Relaxed structures from a DFT study of interstitial H near the interface of HfO2 on Si(001)

They can include metastable forms and reference structures, such as a clean host or a free molecule. Learned potentials proposed many of the starting structures, and made any amorphous part.

A periodic cell (H5Hf39O90Si104, net moment 1 μB), relaxed in r2SCAN:
238
Lattice="10.8885 0 0 0 10.8885 0 -0.3885 -0.5417 31.6355" pbc="T T T"
O 1.295 9.333 0.145
O 1.153 4.102 0.256
Si 7.605 8.331 0.381
Si 0.119 10.453 0.406
Si 5.316 10.646 0.427
Si 2.266 2.973 0.655
Si 7.425 3.178 0.699
Si 5.826 5.007 0.701
Si 10.847 5.175 0.658
Si 2.359 8.206 0.689
Si 9.284 9.447 1.685
Si 1.138 1.248 1.778
Si 6.512 1.315 1.791
Si 3.951 4.078 1.837
Si 9.269 4.018 1.923
Si 6.682 6.777 1.94
Si 3.887 9.476 1.899
Si 1.117 6.729 1.969
Si 7.981 -0.033 3.092
Si 2.525 -0.019 3.217
Si 5.188 2.636 3.231
Si 10.658 2.597 3.186
Si 2.568 5.402 3.237
Si 5.252 8.108 3.244
Si 10.597 8.13 3.198
Si 8.037 5.454 3.318
Si 1.17 4.001 4.532
Si 1.121 9.489 4.539
Si 6.641 9.509 4.528
Si 3.858 1.314 4.625
Si 9.302 1.276 4.561
Si 6.592 4.036 4.56
Si 3.884 6.764 4.616
Si 9.366 6.792 4.671
Si 10.668 -0.053 5.93
Si 5.27 -0.045 5.915
Si 7.964 2.668 5.911
Si 5.247 5.395 5.948
Si 10.745 5.39 5.932
Si 2.496 8.132 5.917
Si 7.967 8.161 5.944
Si 2.507 2.683 5.953
Si 1.141 1.316 7.287
Si 6.613 1.316 7.301
Si 3.881 4.042 7.318
Si 9.346 4.035 7.259
Si 1.185 6.756 7.32
Si 6.613 6.782 7.284
Si 3.889 9.483 7.261
Si 9.327 9.491 7.325
Si 2.534 -0.038 8.606
Si 10.69 2.691 8.639
Si 8 5.421 8.602
Si 5.237 8.125 8.633
Si 7.971 -0.033 8.677
Si 5.254 2.676 8.66
Si 2.544 5.409 8.69
Si 10.693 8.118 8.661
Si 3.866 1.308 10.004
Si 9.345 1.345 10.014
Si 1.16 4.035 10.031
Si 6.644 4.078 9.969
Si 9.338 6.745 10.021
Si 3.921 6.772 10.038
Si 1.198 9.493 9.985
Si 6.581 9.482 10.017
Si 10.746 -0.011 11.327
Si 8.004 2.75 11.337
Si 7.932 8.083 11.348
Si 5.21 -0.039 11.371
Si 2.528 2.668 11.383
Si 5.296 5.395 11.368
Si 10.711 5.408 11.398
Si 2.551 8.147 11.36
Si 6.565 1.428 12.616
Si 9.343 9.49 12.575
Si 3.929 4.025 12.712
Si 1.237 6.763 12.723
Si 1.183 1.319 12.786
Si 9.357 4.058 12.788
Si 6.615 6.727 12.799
Si 3.871 9.484 12.786
Si 7.98 0.049 13.783
Si 10.682 8.149 13.936
Si 5.26 2.695 14.12
Si 2.648 5.409 14.08
Si 5.213 8.084 14.131
Si 2.534 -0.027 14.184
Si -0.129 2.727 14.157
Si 7.99 5.374 14.192
Si 6.676 9.604 15.134
Si 9.23 1.323 15.282
Si 9.466 6.773 15.394
Si 1.108 9.422 15.414
Si 1.313 4.097 15.509
Si 3.956 1.308 15.564
Si 6.588 4.025 15.592
Si 3.92 6.721 15.631
Si 8.117 8.357 16.404
Si 10.321 -0.277 16.534
Si 1.978 7.623 16.638
Si 5.559 -0.003 16.734
Si 0.336 5.876 16.691
Si 7.68 2.299 16.765
Si 2.919 2.979 16.886
Si 5.152 5.211 17.094
O 9.172 9.502 17.195
O 6.638 1.117 17.334
O 6.991 7.663 17.318
O 4.046 4.021 17.608
O 10.587 0.442 18.007
H 8.383 2.848 17.953
H 2.158 8.056 18.044
O 5.018 9.908 17.968
O -0.021 5.426 18.21
O 2.369 2.359 18.311
O 5.752 5.771 18.526
Hf 5.985 8.023 19
Hf 9.215 10.254 19.285
Hf 0.984 1.409 19.434
O 7.713 9.002 19.399
O 1.678 10.32 19.534
O 3.917 7.929 19.561
Hf 3.684 10.026 19.685
O 10.567 2.853 19.783
O 8.579 6.173 19.837
O 8.078 0.923 19.89
O 4.304 1.099 19.938
Hf 10.115 4.876 19.941
O 5.957 3.04 20.03
Hf 3.91 3.209 20.11
O 10.116 8.772 20.28
O 2.469 4.597 20.445
Hf 6.83 4.995 20.416
O 8.494 3.797 20.633
O 5.491 9.781 20.628
O 6.521 7.164 20.74
O 10.482 0.399 20.78
Hf 6.232 0.975 20.757
O 4.807 5.109 21.01
O 2.061 1.994 21.059
Hf 3.322 6.658 21.091
Hf 8.393 7.872 21.158
Hf 9.213 2.041 21.364
O 0.346 5.283 21.529
O 1.506 7.671 21.541
Hf 0.849 9.608 21.459
O 2.939 10.098 21.629
O 7.663 9.882 21.877
O 7.321 1.98 22.191
O 3.999 2.957 22.184
Hf 1.683 3.83 22.257
O 4.424 7.684 22.312
O 9.142 6.354 22.411
O 6.893 4.958 22.484
O 5.254 0.533 22.63
O -0.213 2.843 22.565
Hf 3.22 0.91 22.695
Hf 5.722 9.126 22.708
O 10.182 8.739 22.827
O 3.001 5.513 22.877
Hf 0.162 6.777 22.965
Hf 4.981 4.602 23.14
O 7.419 7.961 23.249
O 1.046 -0.234 23.282
O 9.214 0.799 23.436
O 2.066 2.275 23.687
Hf 8.636 9.767 23.71
Hf 7.85 6.018 24.015
Hf 0.222 1.515 24.085
Hf 6.819 1.492 24.1
O 0.869 5.074 24.061
O 1.632 7.787 24.306
O 5.825 3.213 24.362
O 6.7 10.368 24.371
O 3.328 -0.218 24.467
O 5.768 5.971 24.538
O 4.998 8.596 24.739
O 9.949 6.667 24.835
O 3.634 4.336 24.944
Hf 2.601 6.082 24.92
Hf 1.672 9.632 25.227
O 8.534 4.423 25.275
O 5.219 1.278 25.596
O 0.277 2.9 25.554
O 8.849 9.634 25.718
O 0.791 0.463 25.814
O 7.989 1.527 25.811
Hf 10.534 4.841 25.773
O 7.69 7.067 25.843
Hf 4.794 10.258 25.885
Hf 4.418 3.022 26.108
Hf 5.717 7.269 26.087
O 1.441 5.725 26.547
O 3.694 6.863 26.463
Hf 9.453 7.803 26.564
O 0.366 8.777 26.694
O 3.058 9.533 26.774
Hf 7.838 3.27 26.933
O 5.876 3.998 27.007
O 6.241 9.195 27.061
O 2.678 2.753 27.316
Hf 8.032 -0.155 27.358
Hf 0.501 1.853 27.355
O 9.826 3.389 27.411
O 9.943 6.018 27.527
O 9.872 0.523 27.857
O 4.536 0.343 27.974
O 7.152 1.67 28.113
Hf 2.443 6.714 28.124
O 6.155 6.69 28.094
O 8.969 8.921 28.225
O 3.766 5.26 28.611
O 1.494 0.286 28.659
Hf -0.035 9.744 28.706
O 7.845 4.327 28.757
Hf 3.166 9.93 28.803
Hf 10.232 4.665 29.027
Hf 5.894 4.872 28.954
O 1.64 8.486 28.973
O 0.675 3.001 29.063
Hf 2.67 3.621 29.109
O 4.304 8.313 29.14
O 1.328 5.377 29.185
Hf 6.317 8.425 29.197
O 6.96 10.362 29.231
Hf 5.686 1.129 29.35
O 4.744 2.937 29.301
H 1.865 1.421 30.243
O 7.484 7.334 30.48
O 10.229 10.288 30.52
O 4.382 -0.149 30.61
O 2.464 2.036 30.726
O 5.389 5.101 30.844
H 7.318 2.297 30.87
O 9.813 5.126 30.894
H 2.631 7.003 31.162
O 6.01 8.927 31.552

A periodic cell (H5Hf39O90Si104, charge -1), relaxed in r2SCAN:
238
Lattice="10.8885 0 0 0 10.8885 0 -0.3885 -0.5417 31.6355" pbc="T T T"
O 1.463 9.521 0.138
Si 5.705 0.17 0.291
O 1.184 4.301 0.376
Si 7.79 8.503 0.384
Si 0.228 10.568 0.385
Si 2.387 3.246 0.686
Si 10.858 5.359 0.662
Si 2.571 8.438 0.691
Si 7.598 3.292 0.832
Si 5.93 5.045 0.754
Si 1.263 1.427 1.711
Si 9.449 9.573 1.75
Si 4.163 9.783 1.769
Si 1.253 6.926 1.915
Si 6.771 6.924 1.882
Si 6.717 1.466 1.983
Si 4.069 4.215 1.982
Si 9.379 4.203 2.031
Si 2.672 0.134 3.144
Si 8.163 0.093 3.195
Si 10.797 2.74 3.199
Si 5.359 8.298 3.183
Si 10.756 8.265 3.235
Si 5.32 2.77 3.342
Si 2.657 5.588 3.267
Si 8.1 5.631 3.351
Si 1.28 9.65 4.529
Si 6.757 9.621 4.546
Si 3.948 1.429 4.649
Si 9.47 1.419 4.614
Si 1.284 4.145 4.552
Si 6.7 4.196 4.623
Si 4.002 6.955 4.603
Si 9.471 6.936 4.686
Si 5.364 0.055 5.933
Si 8.075 2.794 5.941
Si 2.606 8.277 5.937
Si -0.07 0.071 5.962
Si 2.605 2.81 5.977
Si -0.062 5.503 5.952
Si 5.329 5.55 5.97
Si 8.067 8.283 5.978
Si 1.256 1.438 7.328
Si 6.704 1.427 7.311
Si 9.441 4.149 7.298
Si 3.974 4.169 7.334
Si 1.276 6.877 7.322
Si 6.707 6.901 7.317
Si 3.989 9.599 7.301
Si 9.435 9.615 7.338
Si 8.071 5.513 8.639
Si 2.624 0.065 8.652
Si 8.053 0.065 8.697
Si 5.334 2.779 8.677
Si 10.776 2.788 8.677
Si 2.613 5.51 8.71
Si 5.319 8.225 8.674
Si 10.772 8.217 8.682
Si 3.949 1.41 10.037
Si 9.421 1.434 10.039
Si 6.715 4.161 10
Si 9.41 6.839 10.044
Si 1.271 9.582 10.01
Si 6.663 9.576 10.047
Si 1.238 4.128 10.064
Si 3.993 6.857 10.062
Si 5.277 0.04 11.405
Si -0.085 0.06 11.361
Si 2.59 2.747 11.424
Si 8.062 2.817 11.369
Si -0.127 5.479 11.429
Si 5.348 5.46 11.404
Si 2.605 8.216 11.388
Si 7.989 8.155 11.386
Si 9.395 9.557 12.609
Si 6.628 1.494 12.658
Si 1.234 1.387 12.818
Si 3.983 4.092 12.763
Si 9.399 4.123 12.817
Si 1.284 6.827 12.75
Si 6.663 6.784 12.833
Si 3.923 9.55 12.802
Si 8.013 0.09 13.838
Si -0.171 8.195 13.975
Si 2.67 5.455 14.131
Si 2.579 0.019 14.209
Si 5.315 2.746 14.174
Si -0.106 2.777 14.188
Si 8.018 5.409 14.24
Si 5.237 8.129 14.154
Si 6.7 9.625 15.17
Si 9.255 1.374 15.324
Si 9.499 6.802 15.427
Si 1.152 9.461 15.437
Si 1.329 4.116 15.548
Si 4.004 1.335 15.587
Si 6.623 4.066 15.673
Si 3.945 6.774 15.662
Si 8.119 8.357 16.441
Si 10.355 -0.244 16.544
Si 0.352 5.89 16.747
Si 1.995 7.655 16.675
Si 5.57 -0.014 16.786
Si 7.696 2.31 16.841
Si 2.928 2.967 16.913
Si 5.132 5.246 17.143
O 9.202 9.513 17.181
O 6.668 1.099 17.352
O 7 7.674 17.361
O 3.992 4.084 17.545
O 10.615 0.45 18.016
H 8.418 2.827 18.028
O 5.009 9.872 17.992
H 2.164 8.108 18.072
O 2.413 2.242 18.289
O -0.032 5.423 18.251
O 5.673 5.838 18.584
Hf 5.957 7.939 19.074
Hf 9.272 10.187 19.256
O 7.703 8.985 19.436
Hf 1.03 1.377 19.484
O 1.663 10.253 19.5
O 3.836 7.782 19.589
O 5.963 3.245 19.713
Hf 3.631 9.914 19.697
O 10.599 2.82 19.812
O 8.5 6.137 19.808
O 8.1 0.819 19.881
Hf 10.048 4.82 19.959
O 4.509 0.918 20.058
O 10.143 8.671 20.198
Hf 4.093 3.061 20.3
O 2.525 4.392 20.479
Hf 6.785 4.926 20.494
O 5.409 9.454 20.613
O 8.47 3.732 20.678
O 10.494 0.325 20.755
Hf 6.358 0.417 20.87
O 6.494 7.157 20.911
O 2.186 1.872 21.078
Hf 3.204 6.418 21.07
O 4.801 4.979 21.174
Hf 8.46 7.794 21.16
Hf 9.152 1.946 21.365
O 0.358 5.21 21.476
Hf 0.835 9.493 21.452
O 1.461 7.549 21.567
O 2.9 10.033 21.622
O 7.561 9.799 21.878
O 7.193 1.814 22.117
Hf 1.575 3.675 22.242
O 4.355 2.634 22.308
O 4.202 7.448 22.349
O 9.084 6.206 22.361
O -0.274 2.737 22.54
O 6.871 4.777 22.559
Hf 5.63 8.687 22.647
O 5.336 0.031 22.732
O 10.036 8.584 22.699
Hf 3.335 0.768 22.794
O 2.98 5.189 22.933
Hf 0.111 6.642 23.003
O 9.176 0.684 23.271
O 7.45 7.916 23.325
O 0.853 10.397 23.283
Hf 5 4.388 23.357
O 2.009 2.096 23.602
Hf 8.617 9.682 23.694
Hf 0.171 1.334 24.046
O 0.768 4.898 24.006
Hf 7.769 5.937 24.007
Hf 6.705 1.465 24.063
O 1.55 7.534 24.338
O 3.125 10.361 24.358
O 5.641 5.977 24.475
O 5.063 8.534 24.65
O 6.216 3.261 24.681
O 9.852 6.583 24.807
O 6.803 -0.392 24.878
Hf 2.579 5.751 24.947
O 4.738 1.316 24.981
O 3.681 4.033 25.116
O 8.509 4.396 25.14
Hf 1.517 9.397 25.234
O 0.193 2.743 25.483
O 8.147 1.597 25.604
O 8.975 9.457 25.618
O 0.627 0.274 25.743
Hf 10.431 4.654 25.739
Hf 4.695 10.267 25.667
O 7.538 6.871 25.914
Hf 5.582 7.223 26.164
Hf 4.367 2.694 26.527
O 1.318 5.478 26.485
O 3.575 6.688 26.453
Hf 9.32 7.611 26.573
O 3.013 9.273 26.598
Hf 7.551 3.319 26.657
O 0.277 8.512 26.821
Hf 7.777 -0.107 26.883
O 5.681 4.264 26.928
O 6.165 9.148 26.96
Hf 0.295 1.73 27.305
O 6.418 1.672 27.334
O 2.399 2.648 27.327
O 9.598 3.273 27.279
O 4.221 0.445 27.437
O 9.811 5.85 27.477
O 9.601 0.393 27.732
Hf 2.125 6.557 28.048
O 8.696 8.736 28.179
O 1.185 0.103 28.338
O 5.923 6.831 28.254
O 7.667 4.241 28.641
Hf -0.323 9.701 28.625
Hf 2.933 9.896 28.558
O 4.604 2.865 28.838
O 3.512 5.287 28.755
O 7.013 -0.218 28.889
Hf 5.702 4.888 28.882
Hf 9.902 4.479 28.993
O 1.7 8.339 28.977
Hf 5.304 0.896 29.106
O 0.377 2.861 29.061
Hf 2.363 3.587 29.115
O 1.021 5.263 29.112
Hf 6.608 8.628 29.123
O 4.722 9.3 29.276
O 3.366 0.477 29.876
H 2.949 1.253 30.332
O 7.64 7.455 30.5
O 10.18 10.216 30.502
O 2.663 2.606 30.84
O 5.382 4.883 30.826
O 9.717 5.083 30.888
H 7.528 2.4 31.037
H 2.791 7.163 31.177
O 6.387 9.227 31.57

A periodic cell (H5Hf39O90Si104, charge +1), relaxed in HSE06:
238
Lattice="10.8885 0 0 0 10.8885 0 -0.3885 -0.5417 31.6355" pbc="T T T"
O 1.374 9.36 0.148
O 1.21 4.121 0.305
Si 7.686 8.392 0.402
Si 0.21 10.491 0.409
Si 5.459 10.748 0.498
Si 2.444 3.07 0.61
Si 0.034 5.203 0.694
Si 2.436 8.241 0.703
Si 7.499 3.174 0.792
Si 5.888 4.958 0.754
Si 1.272 1.31 1.724
Si 9.38 9.481 1.707
Si 6.612 1.342 1.926
Si 6.735 6.801 1.906
Si 3.981 9.518 1.889
Si 9.351 4.04 1.958
Si 4.029 4.108 1.957
Si 1.2 6.76 1.995
Si 2.596 0.01 3.202
Si 8.082 -0.027 3.154
Si 10.764 2.608 3.176
Si 5.319 8.127 3.24
Si 10.671 8.153 3.219
Si 5.259 2.659 3.323
Si 2.635 5.446 3.297
Si 8.085 5.48 3.315
Si 1.233 4.019 4.55
Si 1.196 9.521 4.539
Si 6.707 9.511 4.544
Si 9.404 1.305 4.577
Si 6.666 4.071 4.597
Si 3.957 6.81 4.644
Si 3.908 1.316 4.655
Si 9.418 6.81 4.672
Si 5.328 -0.046 5.932
Si 10.743 -0.04 5.948
Si 8.037 2.688 5.923
Si 10.792 5.4 5.939
Si 2.553 8.165 5.935
Si 2.558 2.696 5.973
Si 5.306 5.418 5.973
Si 8.021 8.167 5.963
Si 1.197 1.332 7.308
Si 6.671 1.329 7.299
Si 3.933 4.056 7.327
Si 9.4 4.051 7.276
Si 1.233 6.772 7.317
Si 6.666 6.796 7.307
Si 3.942 9.499 7.284
Si 9.383 9.505 7.329
Si 2.581 -0.027 8.628
Si 8.042 5.423 8.621
Si 8.015 -0.028 8.683
Si 5.303 2.682 8.666
Si 10.736 2.7 8.655
Si 2.582 5.417 8.695
Si 5.28 8.133 8.652
Si 10.737 8.125 8.669
Si 3.91 1.319 10.012
Si 9.384 1.351 10.018
Si 1.201 4.043 10.038
Si 6.683 4.08 9.978
Si 3.957 6.776 10.043
Si 9.378 6.752 10.026
Si 1.236 9.499 9.99
Si 6.621 9.49 10.023
Si -0.112 -0.011 11.335
Si 8.035 2.746 11.347
Si 5.243 -0.041 11.381
Si 2.559 2.67 11.391
Si 5.323 5.392 11.375
Si 10.739 5.405 11.406
Si 2.579 8.148 11.366
Si 7.961 8.082 11.355
Si 6.593 1.426 12.621
Si 9.366 9.49 12.574
Si 3.95 4.027 12.716
Si 1.256 6.767 12.721
Si 1.209 1.319 12.788
Si 9.38 4.055 12.792
Si 6.638 6.724 12.799
Si 3.894 9.482 12.788
Si 7.994 0.035 13.794
Si 10.697 8.145 13.943
Si 5.277 2.691 14.124
Si 2.656 5.404 14.084
Si 5.228 8.073 14.13
Si 2.55 -0.035 14.187
Si -0.114 2.718 14.16
Si 8.004 5.364 14.196
Si 6.683 9.589 15.139
Si 9.246 1.31 15.281
Si 9.473 6.767 15.392
Si 1.123 9.411 15.416
Si 1.319 4.089 15.505
Si 3.966 1.303 15.557
Si 6.6 4.017 15.594
Si 3.929 6.711 15.621
Si 8.114 8.34 16.416
Si 10.324 10.59 16.54
Si 1.988 7.606 16.632
Si 5.554 -0.018 16.736
Si 0.337 5.864 16.692
Si 7.686 2.28 16.757
Si 2.916 2.964 16.883
Si 5.147 5.196 17.091
O 9.173 9.484 17.192
O 6.643 1.097 17.306
O 6.984 7.661 17.326
O 4.034 4.016 17.574
H 8.388 2.812 17.949
O 10.577 0.421 18.006
H 2.178 8.033 18.036
O 5 9.902 17.966
O -0.037 5.423 18.203
O 2.354 2.335 18.29
O 5.735 5.756 18.52
Hf 5.963 8.005 19.011
Hf 9.204 10.234 19.284
Hf 0.972 1.399 19.431
O 7.695 8.986 19.415
O 1.655 10.302 19.531
O 3.893 7.9 19.569
Hf 3.661 10.004 19.693
O 10.551 2.841 19.768
O 8.056 0.89 19.888
Hf 10.095 4.862 19.934
O 8.565 6.16 19.858
O 4.295 1.071 19.951
O 5.936 3.016 20.042
Hf 3.905 3.181 20.166
O 10.087 8.757 20.292
Hf 6.8 4.968 20.431
O 2.456 4.578 20.475
O 8.475 3.783 20.613
O 5.458 9.744 20.628
O 6.496 7.132 20.733
O 10.466 0.387 20.762
Hf 6.214 0.916 20.772
O 2.056 1.986 21.047
O 4.788 5.072 21.038
Hf 3.311 6.625 21.112
Hf 8.36 7.847 21.157
Hf 9.177 2.024 21.339
Hf 0.828 9.582 21.449
O 0.311 5.277 21.53
O 1.485 7.648 21.565
O 2.915 10.086 21.624
O 7.58 9.897 21.898
O 7.291 1.957 22.183
O 3.997 2.908 22.218
Hf 1.64 3.814 22.259
O 4.388 7.67 22.318
O 9.104 6.351 22.429
O -0.251 2.824 22.531
O 6.867 4.941 22.496
O 5.223 0.503 22.643
Hf 3.182 0.892 22.706
Hf 5.666 9.111 22.733
O 10.14 8.732 22.834
O 3.012 5.447 22.921
Hf 0.126 6.766 22.979
Hf 4.981 4.541 23.196
O 7.379 7.961 23.247
O 1.032 -0.27 23.266
O 9.185 0.771 23.398
O 2.006 2.256 23.658
Hf 8.582 9.757 23.695
Hf 0.172 1.481 24.033
Hf 7.799 6.015 24.017
Hf 6.752 1.499 24.085
O 0.846 5.052 24.053
O 1.615 7.737 24.324
O 5.892 3.233 24.41
O 6.627 10.37 24.429
O 3.294 -0.237 24.469
O 5.699 5.982 24.528
O 9.91 6.653 24.841
O 4.944 8.569 24.752
Hf 2.6 6.013 24.921
O 3.62 4.254 25.092
Hf 1.644 9.588 25.202
O 8.527 4.428 25.258
O 0.159 2.849 25.5
O 5.126 1.33 25.623
O 8.807 9.636 25.696
O 0.73 0.428 25.767
O 7.962 1.535 25.779
Hf 10.508 4.819 25.758
O 7.625 7.048 25.846
Hf 4.789 10.266 25.862
Hf 5.654 7.255 26.11
Hf 4.395 3.012 26.363
O 1.37 5.694 26.507
O 3.634 6.795 26.52
Hf 9.39 7.814 26.531
O 0.312 8.77 26.675
O 3.051 9.463 26.733
Hf 7.833 3.28 26.878
O 5.966 4.148 26.92
O 6.198 9.184 27.053
Hf 7.999 -0.12 27.316
Hf 0.487 1.783 27.27
O 2.436 2.719 27.355
O 9.864 3.425 27.418
O 9.869 6.065 27.545
O 9.825 0.499 27.85
O 4.481 0.302 27.95
O 7.137 1.726 28.074
Hf 2.283 6.587 28.1
O 6.074 6.73 28.144
O 8.9 8.919 28.207
O 1.432 0.196 28.518
O 3.671 5.276 28.745
Hf -0.086 9.713 28.681
Hf 3.1 9.875 28.704
O 4.687 2.941 28.75
O 7.849 4.367 28.758
Hf 5.826 4.888 28.896
O 1.616 8.392 28.922
Hf 9.94 4.725 29.03
O 1.175 5.16 29.061
O 6.939 -0.444 29.162
Hf 2.579 3.571 29.177
Hf 6.365 8.487 29.208
Hf 5.629 1.141 29.286
O 0.447 2.757 29.265
O 4.398 8.518 29.327
H 0.373 2.142 30
O 7.509 7.369 30.502
O 10.28 10.287 30.522
O 4.585 0.086 30.755
O 2.739 2.389 30.769
O 5.418 4.794 30.812
H 7.305 2.282 30.948
O 9.857 5.161 30.949
H 2.678 7.008 31.177
O 6.157 9.045 31.611

A periodic cell (H5Hf39O90Si104, net moment 1 μB), relaxed in HSE06:
238
Lattice="10.8885 0 0 0 10.8885 0 -0.3885 -0.5417 31.6355" pbc="T T T"
O 1.344 9.245 0.153
O 1.282 4.269 0.262
Si 7.632 8.399 0.401
Si 0.18 10.364 0.376
Si 5.382 10.742 0.449
Si 2.414 3.111 0.531
H 10.734 1.92 0.609
Si 5.846 4.971 0.737
Si 0.004 5.214 0.651
Si 2.434 8.174 0.73
Si 7.473 3.191 0.78
Si 1.039 1.423 1.512
Si 9.33 9.466 1.721
Si 6.552 1.352 1.876
Si 9.334 4.048 1.946
Si 3.989 4.101 1.94
Si 6.685 6.812 1.904
Si 3.924 9.536 1.885
Si 1.144 6.746 2.013
Si 8.032 -0.004 3.126
Si 2.52 0.032 3.168
Si 10.729 2.645 3.212
Si 5.277 8.149 3.237
Si 10.63 8.155 3.229
Si 5.225 2.666 3.302
Si 2.598 5.435 3.292
Si 8.058 5.496 3.291
Si 1.153 9.541 4.529
Si 6.672 9.53 4.532
Si 3.855 1.328 4.623
Si 9.356 1.317 4.568
Si 1.21 4.032 4.575
Si 6.637 4.081 4.573
Si 3.914 6.819 4.628
Si 9.377 6.814 4.673
Si 5.284 -0.031 5.912
Si 10.701 -0.026 5.939
Si 8 2.704 5.915
Si 10.757 5.414 5.946
Si 2.517 8.181 5.921
Si 2.534 2.701 5.978
Si 5.275 5.43 5.952
Si 7.985 8.182 5.955
Si 1.164 1.339 7.301
Si 6.632 1.343 7.286
Si 3.911 4.068 7.318
Si 9.367 4.06 7.273
Si 1.202 6.791 7.313
Si 6.632 6.806 7.293
Si 3.91 9.511 7.27
Si 9.35 9.515 7.323
Si 2.551 -0.018 8.619
Si 10.708 2.71 8.65
Si 8.012 5.437 8.612
Si 5.25 8.145 8.64
Si 7.982 -0.013 8.671
Si 5.276 2.696 8.661
Si 2.557 5.43 8.683
Si 10.708 8.14 8.665
Si 3.883 1.33 10.003
Si 9.357 1.36 10.01
Si 1.177 4.054 10.028
Si 6.658 4.091 9.972
Si 3.932 6.787 10.033
Si 9.35 6.763 10.019
Si 1.21 9.51 9.986
Si 6.595 9.501 10.013
Si -0.137 0 11.328
Si 8.014 2.759 11.338
Si 7.937 8.096 11.347
Si 5.221 -0.029 11.371
Si 2.536 2.682 11.382
Si 5.301 5.405 11.367
Si 10.717 5.417 11.396
Si 2.557 8.158 11.358
Si 6.576 1.435 12.612
Si 9.347 9.499 12.57
Si 3.931 4.037 12.707
Si 1.236 6.776 12.713
Si 1.187 1.33 12.78
Si 9.361 4.066 12.783
Si 6.619 6.736 12.792
Si 3.876 9.492 12.777
Si 7.98 0.048 13.789
Si 10.68 8.152 13.938
Si 5.263 2.701 14.112
Si 2.639 5.415 14.074
Si 5.212 8.088 14.124
Si 2.534 -0.026 14.175
Si -0.132 2.73 14.152
Si 7.99 5.377 14.187
Si 6.673 9.598 15.132
Si 9.235 1.32 15.279
Si 9.461 6.774 15.391
Si 1.11 9.419 15.406
Si 3.956 1.309 15.539
Si 1.306 4.096 15.494
Si 6.586 4.029 15.581
Si 3.916 6.721 15.612
Si 8.105 8.35 16.413
Si 10.318 10.6 16.539
Si 1.976 7.615 16.626
Si 5.542 -0.009 16.726
Si 0.328 5.867 16.693
Si 7.672 2.295 16.751
Si 2.905 2.966 16.866
Si 5.135 5.206 17.081
O 9.17 9.491 17.18
O 6.626 1.115 17.289
O 6.971 7.668 17.311
O 4.022 4.022 17.535
H 8.369 2.833 17.944
O 4.992 9.91 17.945
O 10.584 0.42 18.001
H 2.172 8.043 18.028
O -0.034 5.416 18.199
O 2.34 2.319 18.254
O 5.724 5.759 18.505
Hf 5.971 8.003 19.02
Hf 9.223 10.23 19.29
Hf 0.993 1.398 19.439
O 7.717 8.976 19.397
O 1.672 10.301 19.524
O 3.905 7.899 19.562
Hf 3.676 10.006 19.695
O 10.571 2.837 19.771
O 8.577 6.145 19.844
O 8.08 0.891 19.876
O 4.325 1.068 19.937
Hf 10.111 4.856 19.948
O 5.967 3.013 20.037
Hf 3.937 3.175 20.208
O 10.107 8.751 20.293
Hf 6.827 4.956 20.44
O 2.481 4.568 20.479
O 8.504 3.774 20.637
O 5.487 9.733 20.606
O 6.516 7.122 20.722
O 10.486 0.38 20.759
Hf 6.243 0.899 20.769
O 2.085 1.983 21.045
O 4.812 5.063 21.044
Hf 3.336 6.623 21.125
Hf 8.377 7.849 21.157
Hf 9.21 2.009 21.364
O 0.338 5.278 21.529
Hf 0.851 9.581 21.461
O 1.515 7.649 21.564
O 2.938 10.079 21.617
O 7.616 9.893 21.879
O 7.316 1.932 22.18
O 4.035 2.89 22.234
Hf 1.656 3.815 22.272
O 4.418 7.678 22.312
O 9.136 6.359 22.41
O -0.225 2.822 22.545
O 6.897 4.945 22.486
O 5.239 0.475 22.633
Hf 3.192 0.873 22.726
Hf 5.698 9.117 22.744
O 10.184 8.741 22.836
O 3.035 5.446 22.921
Hf 0.156 6.77 22.987
Hf 5.013 4.538 23.215
O 7.415 7.966 23.231
O 1.077 -0.244 23.253
O 9.235 0.765 23.386
O 2.033 2.26 23.661
Hf 8.618 9.759 23.702
O 0.865 5.049 24.047
Hf 7.837 6.011 24.009
Hf 0.209 1.482 24.078
Hf 6.775 1.495 24.09
O 1.634 7.735 24.334
O 5.97 3.249 24.393
O 6.675 10.362 24.415
O 3.312 -0.25 24.475
O 5.735 5.997 24.506
O 4.978 8.592 24.747
O 9.933 6.651 24.827
Hf 2.614 5.999 24.934
O 3.669 4.254 25.079
O 8.55 4.421 25.211
Hf 1.668 9.588 25.244
O 0.251 2.859 25.535
O 5.13 1.34 25.593
O 8.866 9.614 25.69
O 0.739 0.406 25.783
O 7.987 1.519 25.757
Hf 10.518 4.803 25.76
O 7.654 7.044 25.831
Hf 4.795 10.277 25.882
Hf 5.68 7.257 26.094
Hf 4.39 3.007 26.395
O 1.414 5.661 26.53
O 3.662 6.833 26.477
Hf 9.413 7.77 26.552
O 0.352 8.711 26.712
O 3.067 9.5 26.767
Hf 7.811 3.291 26.854
O 5.95 4.183 26.897
O 6.233 9.194 27.038
Hf 8.028 -0.132 27.303
O 2.521 2.701 27.341
Hf 0.496 1.829 27.355
O 9.79 3.392 27.353
O 9.902 5.993 27.5
O 4.517 0.318 27.937
O 9.84 0.494 27.856
O 7.129 1.701 28.024
Hf 2.337 6.654 28.101
O 6.118 6.732 28.114
O 8.907 8.9 28.191
O 1.449 0.215 28.543
O 7.835 4.329 28.735
O 3.684 5.286 28.681
Hf -0.047 9.71 28.651
O 4.75 2.948 28.759
Hf 3.14 9.929 28.781
Hf 5.86 4.882 28.886
Hf 10.099 4.63 29.02
O 1.673 8.452 28.965
O 0.541 2.977 29.084
O 6.956 -0.444 29.172
Hf 2.512 3.622 29.158
O 1.207 5.364 29.166
Hf 6.386 8.484 29.169
Hf 5.656 1.163 29.271
O 4.414 8.481 29.267
O 7.484 7.383 30.513
O 10.242 10.126 30.499
O 4.481 0.011 30.671
O 2.793 2.444 30.742
O 5.392 4.834 30.809
H 7.289 2.304 30.939
O 9.785 5.12 30.917
H 2.724 6.929 31.243
O 6.108 9.051 31.623
